With r2SCAN+rVV10, we obtain for a surface O atom (bonded to 2 Hf, and to Si of the adsorbate; 0.2 Å below the adsorbate-free surface's top heavy atom; one of 2 alike) beside intact adsorbed SiCl4 on clean (001)-oriented monoclinic HfO2 surface (coverage 0.95 per nm²) (remark: the surface is metastable, as it has a lower form; at best metastable, as a reacted form is lower) a smallest bond length d(O–Hf) of 2.12 angstrom, a distance from O to its farthest bonded Hf neighbor of 2.41 angstrom and a substrate–adsorbate bond distance d(O–Si) of 1.79 angstrom.